Computed values

[GGA-PBEsol] In4GeTe3 (I4/mmm): energy of formation = -0.1 eV per atom
[LAK] Na4KI5 (Immm) (remark: doubtful: it includes the strain energy of another functional's geometry): energy of formation = -1.6 eV per atom
[DFT-LDA] CuFeBr2I2 (P1) (remark: doubtful: it includes the strain energy of another functional's geometry): energy of formation = -0.5 eV per atom
[rSCAN] SnAg2BeTe3S (P1): energy of formation = -0.3 eV per atom
[DFT-LDA] tungsten triselenide (P4/mbm) (remark: doubtful: it includes the strain energy of another functional's geometry): energy of formation = 0.2 eV per atom
[GGA-PBEsol] ZnSr2Ba2 (I4/mmm): energy of formation = -0.1 eV per atom
[HSE06 hybrid DFT] Mg4Au8Al3Si (Pm-3m) (remark: doubtful: it includes the strain energy of another functional's geometry): energy of formation = -0.4 eV per atom
[GGA-PBEsol] SnAg2SrS3Se (P2): energy of formation = -0.7 eV per atom
[RPA@r2SCAN] AsAlNSb (P3m1): energy of formation = 0.4 eV per atom
[BEEF-vdW] CrFe2Co (I-4m2) (remark: doubtful): energy of formation = 0.1 eV per atom
[BEEF-vdW] AlIn2SbAs2 (P-3m1): energy of formation = 0.0 eV per atom
[SOGGA] TiIr4Ta3 (P4/mmm): energy of formation = -0.6 eV per atom